First-principles data

* cubic Cs₂FBr in Fm-3m, cubic: PBEsol computed energy band gap 4.76 eV